Calculated properties

DFT-PBEsol run on trigonal SrCu2Se2 (P-3m1) finished: lowest optical phonon frequency at Γ (imaginary shown as negative) = 42.23 1/cm
SevenNet-0 (machine-learned potential) run on tetragonal Y4Ge2N (I4/mmm) finished: lowest optical phonon frequency at Γ (imaginary shown as negative) = -82.29 1/cm